formula  space group  system  functional  net moment [μB per atom]
Fe5Ir  Cmmm  at 2.5 GPa  PBEsol  2.1